According to PBEsol, Co2NZn2 (P4/mmm) (remark: the magnetic order is undecided) has a net spin moment of 0.0 Bohr magnetons per atom.
At the r²SCAN level, ordered Cu3Sb0.25As0.75 (R3c) shows a net spin moment of 0.0 Bohr magnetons per atom.
According to r2SCAN+U, CuO3Pt (P-1) has a net spin moment of 0.0 Bohr magnetons per atom.
At the r²SCAN level, InHf4S8 (P-3m1) shows a net spin moment of 0.0 Bohr magnetons per atom.
According to r²SCAN, Ag3InZn (P-1) has a net spin moment of 0.0 Bohr magnetons per atom.
According to r²SCAN, RhPb2 (I4/mcm) has a net spin moment of 0.0 Bohr magnetons per atom.
At the r2SCAN+rVV10 level, Hf2TaTe2 (I4/mmm) shows a net spin moment of 0.0 Bohr magnetons per atom.
At the r2SCANh level, CuAu-ordered In0.5Ga0.5P shows a net spin moment of 0.0 Bohr magnetons per atom.
At the r²SCAN level, RuIr3Ga4 (Im-3m) shows a net spin moment of 0.0 Bohr magnetons per atom.
According to r²SCAN, Ni12Si3Ti (Im-3m) has a net spin moment of 0.0 Bohr magnetons per atom.
According to r2SCAN+rVV10, S28Ti15 (P-1) has a net spin moment of 0.0 Bohr magnetons per atom.
According to vdW-DF-cx, Sb(SeO3)F3 (R-3m) has a net spin moment of 0.0 Bohr magnetons per atom.
According to r²SCAN, TaPd2Cu (Pmmn) has a net spin moment of 0.0 Bohr magnetons per atom.
According to r2SCAN+rVV10, double perovskite CaMoO6Sr2 has a net spin moment of 0.0 Bohr magnetons per atom.
According to r²SCAN, LaPd5Sb (R-3) has a net spin moment of 0.0 Bohr magnetons per atom.
According to r²SCAN, Co2O7Sc2 (Fd-3m) (remark: the magnetic order is undecided) has a net spin moment of 0.0 Bohr magnetons per atom.
At the r²SCAN level, BeS4Zn3 (R3m) shows a net spin moment of 0.0 Bohr magnetons per atom.
According to r2SCAN+rVV10, SO3 (P21/c) has a net spin moment of 0.0 Bohr magnetons per atom.
At the HSE06 level, c-N4Zr3 shows a net spin moment of 0.0 Bohr magnetons per atom.
At the r²SCAN level, NiAs-type CuSn (P63/mmc) shows a net spin moment of 0.0 Bohr magnetons per atom.
At the r²SCAN level, OsSi (Pm-3m) shows a net spin moment of 0.0 Bohr magnetons per atom.
At the r2SCAN+rVV10 level, Bi2S10Sr7 (C2) shows a net spin moment of 0.0 Bohr magnetons per atom.
At the r2SCAN+rVV10 level, Cs2HfNa2O4 (Ibam) shows a net spin moment of 0.0 Bohr magnetons per atom.
At the r²SCAN level, K3La2Cd4As3Se4 (P-3m1) shows a net spin moment of 0.0 Bohr magnetons per atom.